{"compound": "a regular As-As bond with added O near the interface of Al2O3 on As-terminated In0.5Ga0.5As(001)", "system": "1.2 Å into the In0.5Ga0.5As from interface 1, the upper As-terminated (001) face of In0.5Ga0.5As against Al2O3", "method": "HSE06", "remark": "one site in one model; the passivant doesn't stay bonded at the defect; the defect moves or rebonds away from this site; includes a wider rearrangement of the stack; this method missed its lab check", "transition level above valence band of In0.5Ga0.5As (0/-2) [eV]": 0.18}
{"compound": "a P vacancy near the interface of pseudomorphic In0.5Ga0.5As on InP(001)", "system": "8.2 Å into the InP from interface 1, at a site bonded to 4 In", "method": "HISS", "remark": "one site in one model; the same calculation in HSE06 missed its lab check", "transition level above valence band of In0.5Ga0.5As (+1/-1) [eV]": 0.82}